Computed values

- TiCr$_2$NbO$_8$ in C222, 3 GPa: r²SCAN V/N 11 Å^3/atom
- FeCoPt in P6$_3$/mmc, 4.5 GPa: MACE-MPA-0 (machine-learned potential) V/N 13 Å^3/atom
- InGa$_3$PSb$_3$ in Amm2, ε$_{biax}$ = -1.5% in the (100) plane: TASK (remark: doubtful) k (589 nm) 0.461
- ZrSeTe in P6$_3$mc: HSE06+D3(BJ) (remark: doubtful) calculated bandgap energy 0.3 eV